First-principles data

According to r2SCAN, Ru at the Ir/β-Si₃N₄ coincidence phase boundary, (111) plane of Ir against (0001) plane of β-Si₃N₄ (most stable site, one solute atom per 1.60 nm², matched at 25:3 surface cells, rotated by 30°, Si3N4 strained by 3.2% and 3.2%) (remark: an idealized interface, with no sites tried inside the Si3N4) has a distance from the Ru solute to the nearest Ir atom of 2.64 Å, a Bader charge on the Ru solute atom of 0.42 e, an on-site moment of the Ru solute by Hirshfeld population analysis of 0.00 Bohr magnetons and a site volume of the Ru solute from Voronoi tessellation of 13.9 Å^3.
According to r2SCAN, Ru at the coincidence interface of Ir(111) with TiN(001) (most stable site, one solute atom per 1.02 nm², matched at 16:11 surface cells, rotated by 4.3°, TiN strained by 3.6% and 0.3%) (remark: an idealized interface, with no sites tried inside the TiN) has a distance from the Ru solute to the nearest Ir atom of 2.65 Å, a Bader charge on the Ru solute atom of 0.39 e and a site volume of the Ru solute from Voronoi tessellation of 13.9 Å^3.